Simulation summary

Na2Te2O5 (C2/c) by r2SCAN -> highest polar longitudinal optical phonon frequency 801 cm⁻¹
monoclinic Nd3Si2O8Cl (C2/c) by r2SCAN -> highest polar longitudinal optical phonon frequency 1040 cm⁻¹
inverse spinel nickel indium sulfide (Imma) by r2SCAN and PBEsol+U -> highest polar longitudinal optical phonon frequency 367 cm⁻¹
triclinic CaBi2F12 (P-1) by r2SCAN and r2SCAN+rVV10 -> highest polar longitudinal optical phonon frequency 617 cm⁻¹
monoclinic NiAu2F8 (P2_1/c) by r2SCAN+U and HSE06 -> highest polar longitudinal optical phonon frequency 654 cm⁻¹
orthorhombic Al2VO5 (Cmcm) by r2SCAN+U and HSE06 -> highest polar longitudinal optical phonon frequency 944 cm⁻¹
orthorhombic MgZn2CrN4 (Pmn2_1) by r2SCAN -> highest polar longitudinal optical phonon frequency 869 cm⁻¹
Ni2O(BO3) (Pnma) by r2SCAN+U and HSE06 -> highest polar longitudinal optical phonon frequency 1383 cm⁻¹